crystal; symmetry; system; method; remark; result
amorphous indium gallium oxide with an atomic In:Ga ratio of 2:1; -; "In atom (bonded to 5 O; 3.90 Å from the defect) at interstitial H (charge -1; as H on metal; nearest metals Ga at 1.5 Å, Ga at 2.6 Å, Ga at 2.9 Å, In at 2.9 Å and In at 3.3 Å)"; r2SCAN meta-GGA; "not checked against measurements; a learned potential made the glass; usually not the lowest form at this charge; includes a lasting rearrangement of the glass; without the cell's charged background, about 0.2 eV higher per unit of positive charge; with the core hole its sign may differ"; "initial-state In 1s binding-energy shift (relative to its element's mean in the defect-free film) 0.59 eV; initial-state In 1s binding-energy shift (relative to the same atom without the defect) -0.05 eV"
clean Mo(110); -; "surface Mo atom (bonded to 10 Mo, and to Cl of the adsorbate; level with the adsorbate-free surface's top heavy atom; one of 6 alike) beside reacted SiHCl3 (split into SiH (on Mo) and 3 × Cl (on Mo)), areal coverage of 0.89 per square nanometer"; r2SCAN+rVV10; other products may be lower; "shortest bond length Mo-Mo 2.59 Å; longest bond length Mo-Mo 3.13 Å; bond length Mo-Cl (to the adsorbate) 2.51 Å"
reaction Rh(cod)(Cp)* → Rh(cyclo[CCHCHCHCH])(cod)* + H* on Rh(111) precovered with 1.3 (Cp) per nm²; -; 1.57 nm² cell, cod: 1,5-cyclooctadiene; harmonic transition-state theory on rev-vdW-DF2; "this method missed its lab check on clean surfaces' barriers; any barrier to entering the layer is left out; may be too fast, as any rise to the separated fragments isn't counted"; log10 of the reaction probability per collision from the gas (300 °C, if the layer doesn't block it) 0.0
gas-phase ion-pair formation e⁻ + S(OMe)2 → S(OMe)⁻ + OCH3⁺ (rearranged) + e⁻; -; -; CCSD(T)//ωB97X-D3(BJ); not checked against measurements; thermochemical threshold energy at 0 K 8.22 eV
amorphous indium gallium oxide with an atomic In:Ga ratio of 1:1; -; "Ga atom (with a share of the trapped electrons; neighbours O at 1.86, 1.90, 2.01 and 2.18 Å; nearest metal In at 2.65 Å; 1.58 Å from the defect) at an O vacancy (charge 0; the missing O was bonded to 1 In and 3 Ga; nearest metals In at 1.5 Å, Ga at 1.6 Å, Ga at 2.7 Å, Ga at 2.7 Å and Ga at 3.1 Å)"; r2SCAN meta-GGA; "a learned potential made the glass; includes a lasting rearrangement of the glass"; gain of s electrons in the atom's sphere (relative to the same atom without the defect) 0.08
amorphous HfO₂ with 6.7 OH/nm²; -; "reaction SiMe3(OMe) → SiMe3* + OMe* (with further changes of bonds; SiMe3(OMe) = methoxytrimethylsilane), supercell area 1.19 nm², p_gas = 10 Pa"; transition-state theory on r2SCAN+rVV10; "this method missed its lab check on sticking probabilities; a lower path may exist; one patch of a glass that a learned potential made; with estimated vibrations"; "log10 of the prefactor of the reaction from the adsorbed state in s⁻¹ (250 °C) 11.0; log10 of the rate constant of the reaction from the adsorbed state in s⁻¹ (250 °C) -1.3"
O vacancy near an interface of the HfO₂/SiO₂/Si(001) stack; -; 2.6 Å into the amorphous SiO2 from interface 1, the upper (001) face of Si against SiO2, total charge 0, reaction: among the atoms of Si-Si + HF, a step that breaks F-H and forms Hf-O, O-Hf, Si-H and Si-F; HSE06 hybrid DFT; "one path at one site in one model; not checked against measurements"; energy of the final state relative to the neutral site alone and HF in the gas -3.29 eV
the reaction TiCpCl3* → TiCl3* + (Cp)* on Si-terminated C54-TiSi2(111) precovered with 8.8 Cl per nm²; -; 1.36 nm² cell; harmonic transition-state theory on rev-vdW-DF2; "this method missed its lab check on clean surfaces' barriers; the surface itself rearranges; counts from the reactant's rearranged layer; the top may be too high, as its layer is in a higher form than the reactant's; the search may have missed a lower arrangement of the layer; may include a further rebuilding of the surface; a lower path may have been missed; only an estimate, as no saddle converged; may be too fast, as any rise to the separated fragments isn't counted"; log10 of the reaction probability per collision from the gas (300 °C, if the layer doesn't block it) -31.5
Be-doped wurtzite ZnO with Be on 50% of cation sites; -; zero stress, single Zn₂₄Be₂₄O₄₈ SQS, lowest-energy unconstrained switching path found, 48 f.u. reversed; r2SCAN+rVV10; not checked against measurements; switching barrier 39.8 meV per formula unit
gaseous ScCl; -; name: scandium monochloride; binary-encounter-Bethe (BEB) theory on Hartree-Fock orbitals with an ωB97M-V threshold; "not checked against measurements; its ionization threshold is unsure; Hartree-Fock's electronic state may differ from DFT's; a ground state's spin is unsure; spin-contaminated"; "peak total electron-impact ionization cross section 7.93 Å²; electron energy at the peak of the ionization cross section 56 eV"
allyl cation formation by electron impact in the gas phase (e + Co(C3H5) → C3H5⁺ + Co + 2e); -; -; CCSD(T)//ωB97X-D3(BJ); not checked against measurements; thermochemical threshold energy at 0 K 10.26 eV
low-density a-InGaZnO₄ (ρ = 5.24 g/cm³); -; "Zn atom (neighbours O at 1.99, 2.02, 2.06, 2.07 and 2.19 Å; nearest metal Ga at 2.63 Å), undefected host, quenched structure no. 5"; r2SCAN ΔSCF; "not checked against measurements; a learned potential made the glass"; core-level Zn 2p binding-energy shift (relative to its element's mean in the defect-free film) -0.04 eV
α-cristobalite SiO₂(101), θ(F) = 4.9 nm⁻²; -; ligand transfer F* + HCl → Cl* + HF, which hands Cl to a top Si atom (originally bonded to 3 O and 1 F), 1.63 nm² supercell; transition-state theory on ωB97M-V//r2SCAN+rVV10; r2SCAN+rVV10 missed its lab check on barriers; "log10 of the rate of crossing the barrier in s⁻¹ (from the gas at 1 Torr, per free site, 150 °C) -17.6; log10 of the rate of crossing the barrier in s⁻¹ (from the gas at 1 Torr, per free site, 250 °C) -13.7; log10 of the rate of crossing the barrier in s⁻¹ (from the gas at 1 Torr, per free site, 350 °C) -11.0; log10 of the rate constant of crossing the barrier in s⁻¹ (from the adsorbed state, 150 °C) -11.1; log10 of the rate constant of crossing the barrier in s⁻¹ (from the adsorbed state, 250 °C) -6.9; log10 of the rate constant of crossing the barrier in s⁻¹ (from the adsorbed state, 350 °C) -4.1"
reaction CF₂ClBr(g) + e⁻ → CF₂Br⁻(g) + Cl(g); -; -; r2SCAN-D4//ωB97X-D3(BJ); not checked against measurements; thermochemical threshold energy at 0 K 1.17 eV
reaction Ru(acac)2(CO)2* → Ru(acac)(CO)2* + acac* on Ru(0001) precovered with 1.9 acac per nm²; -; 1.59 nm² cell, acac: acetylacetonate; harmonic transition-state theory on rev-vdW-DF2; "this method missed its lab check on clean surfaces' barriers; a lower path may have been missed; DFT didn't follow the whole path; may be too fast, as any rise to the separated fragments isn't counted"; "log10 of the forward rate constant in s⁻¹ (200 °C) 4.4; log10 of the forward rate constant in s⁻¹ (300 °C) 6.1; log10 of the forward rate constant in s⁻¹ (400 °C) 7.3"
gaseous GaMe2Cl⁻; -; doublet, anion of: chlorodimethylgallium; ωB97X-D3(BJ); -; zero-point energy 1.941 eV
N occupying the oxygen site in amorphous 2:3:1 In-Ga-Zn oxide; -; -; HISS; "a learned potential made the glass; not checked against measurements, and a related check on crystals missed; a single hole may be bound too weakly"; "standard deviation over sites of the transition level (+1/0) 0.59 eV; standard deviation over sites of the transition level (0/-1) 0.29 eV; standard deviation over sites of the transition level above valence band (+1/0) 0.53 eV; standard deviation over sites of the transition level above valence band (0/-1) 0.35 eV"
a-InGaZnO (In:Ga:Zn = 3:1:2); -; "O atom (bonded to 3 In and 1 Zn; 2.48 Å from the defect) at an O vacancy holding two H (charge 0; as two H on metals; the missing O was bonded to 2 In and 1 Ga; nearest metals Ga at 1.8 Å, In at 2.1 Å, In at 2.4 Å, Ga at 3.4 Å and Zn at 3.5 Å)"; r2SCAN meta-GGA; "not checked against measurements; a learned potential made the glass; with the core hole its sign may differ"; "initial-state O 1s binding-energy shift (relative to its element's mean in the defect-free film) -0.14 eV; initial-state O 1s binding-energy shift (relative to the same atom without the defect) 0.37 eV"
4H-silicon carbide; P6₃mc; B-F pair (B(Si)–F(C)), 4H host, complex of charge +2 spanning the Si site (4 C atoms 1.88–1.89 Å away) and the C site (4 Si atoms 1.88–1.90 Å away); r2SCAN meta-GGA; such values missed their lab check; "initial-state C 1s binding-energy shift from the perfect crystal (mean over 2 atoms 3.2 Å from the defect's centre, the higher in value of 2 sorts there) 1.05 eV; initial-state Si 2p binding-energy shift from the perfect crystal (mean over 3 atoms 3.8 Å from the defect's centre) 0.60 eV; initial-state C 1s binding-energy shift from the perfect crystal (mean over 2 atoms 3.8 Å from the defect's centre) 1.11 eV; initial-state C 1s binding-energy shift from the perfect crystal (mean over 2 atoms 4.0 Å from the defect's centre) 0.95 eV"
P–Rb pair (neutral atoms, isolated); -; lowest state found, E(AB) − E(A) − E(B); scalar-relativistic PBE0; not checked against measurements; "interaction energy (1.1 Å apart) 78.71 eV; interaction energy (1.2 Å apart) 52.24 eV; interaction energy (1.3 Å apart) 34.54 eV; interaction energy (1.4 Å apart) 22.86 eV; interaction energy (1.5 Å apart) 15.18 eV; interaction energy (1.6 Å apart) 10.15 eV"
gas-phase dissociation Pd(allyl)(OH) → Pd(allyl) + OH; -; -; CCSD(T)//ωB97X-D3(BJ); not checked against measurements; bond dissociation energy at 0 K 3.62 eV
an extra Sc atom in amorphous SiO2; -; mean over cells' lowest sites; DD-PBE0 on r2SCAN geometries; "not checked against measurements; a learned potential made the glass"; "transition level above valence band (+3/+2) 4.20 eV; transition level above valence band (+2/+1) 5.22 eV; transition level above valence band (+1/0) 7.36 eV"
gaseous YCl2(NH2); -; -; PBE0-D3(BJ); -; "dipole moment 2.68 D; HOMO energy -7.72 eV; calculated HOMO-LUMO gap 5.51 eV; zero-point energy 68.9 kJ/mol; standard entropy at 298 K 353 J/(mol K); harmonic wavenumber of the strongest infrared band 546 cm-1"
a-HfO₂/a-SiO₂ stack; -; interface #1; TASK; "one small model of the interface; the same calculation in HSE06 missed its lab check"; "valence band offset (VBM of amorphous HfO2 less that of amorphous SiO2) 0.85 eV; conduction band offset (CBM of amorphous SiO2 less that of amorphous HfO2) 2.33 eV"
Ga-doped wurtzite Al₀.₆₇Sc₀.₃₃N with Ga on 25% of cation sites; -; zero stress, single Al₂₀Sc₁₆Ga₁₂N₄₈ SQS, lowest-energy unconstrained switching path found, 48 f.u. reversed; DFT (PBEsol); not checked against measurements; switching barrier 66.0 meV per formula unit
amorphous indium zinc oxide with an atomic In:Zn ratio of 2:1; -; "Zn atom (bonded to 4 O; to 5 O without the defect; 2.29 Å from the defect) at an O vacancy holding two H (charge 0; as two H on metals; the missing O was bonded to 2 In and 2 Zn; nearest metals In at 2.1 Å, Zn at 2.2 Å, Zn at 2.3 Å, In at 2.3 Å and Zn at 3.3 Å)"; r2SCAN meta-GGA; "not checked against measurements; a learned potential made the glass; with the core hole its sign may differ"; "initial-state Zn 1s binding-energy shift (relative to its element's mean in the defect-free film) -0.08 eV; initial-state Zn 1s binding-energy shift (relative to the same atom without the defect) 0.39 eV"
beta-silicon nitride; P6₃/m; C-vacancy pair (C(Si)–V(N)), charge 0, spin 1/2, on the N site with 3 Si at a mean 1.73 Å, about Cs symmetry, nucleus: N with 1 C at 1.46 Å and 2 Si at 1.76 to 1.78 Å, 1.46 Å from the atom with the most spin, mean of 2 alike; HSE06 hybrid DFT; -; "isotropic ¹⁴N hyperfine coupling a -0.21 MHz; axial ¹⁴N hyperfine coupling b (A∥ = a + 2b) 2.91 MHz; net spin on the atom (in its Voronoi cell) 0.053 electrons; net p spin on the atom (in its PAW sphere) 0.018 electrons"
hydroxylated β-Ga₂O₃(010) slab with initial terminal and bridging OH densities of 5.8 and 5.8 nm⁻², respectively, and F in place of 5.8 OH per nm²; -; 1.37 nm² supercell; r2SCAN+rVV10; -; shift of the vacuum level from the unmodified surface (against the potential deep in the slab) 1.45 eV
single interstitial Cu atom in a-GeS₂; -; EF at midgap; HSE06 on r2SCAN geometries; "not checked against measurements; a learned potential made the glass; no lower charge was tried; the guest binds to a flaw of the glass in some cells"; most stable charge state -1 e
aqueous-phase scission of the tin–oxygen bond in Sn(OH)₃-OSn(OH)₃ (a molecular model for SnO₂) by HF; -; no further explicit waters, etchant at 1 mol/L, a path on which the metal first binds the new group; B3LYP-D4/C-PCM; "this method missed its lab check; the metal has fewer neighbors than in many solids, so may react far more easily than its film; the metal may hold too few waters; ωB97M-V's barriers on metals are below measured ones; forms with a further bridge, which can be much lower, were left out"; Gibbs energy rise at 25 °C (between the two points that set ωB97M-V's barrier) 66.3 kJ/mol
bare Si(100) slab with p(2×2) dimer buckling; -; "surface Si atom (bonded to 3 Si, and to S of the adsorbate; 0.5 Å below the adsorbate-free surface's top heavy atom) beside intact adsorbed MeSH, areal coverage of 0.85 per square nanometer"; r2SCAN ΔSCF on r2SCAN+rVV10 geometries; "its lab check passed, but had no case like this; at best metastable, as a reacted form is lower"; "core-level Si 2p3/2 binding energy (from the vacuum level of the adsorbate-free surface, calibrated to one measured line) 104.87 eV; core-level Si 2p3/2 binding-energy shift (relative to the substrate's own line) 0.63 eV; initial-state part of the Si 2p3/2 shift (relative to the substrate's own line) 0.55 eV; final-state (screening) part of the Si 2p3/2 shift (relative to the substrate's own line) 0.08 eV"
gas-phase reaction BCpMe2 → BCpMe + Me; -; -; a collision-limit estimate on ωB97M(2)//PBE0-D3(BJ); not checked against measurements; "log10 of an upper bound on the high-pressure rate constant in s⁻¹ (200 °C) -26.6; log10 of an upper bound on the high-pressure rate constant in s⁻¹ (300 °C) -18.7; log10 of an upper bound on the high-pressure rate constant in s⁻¹ (400 °C) -13.2"